Simulation summary

* In3GaP3Sb in Pm, -1% uniaxial strain along [010]: LDA average volume per atom 25.5 A^3/atom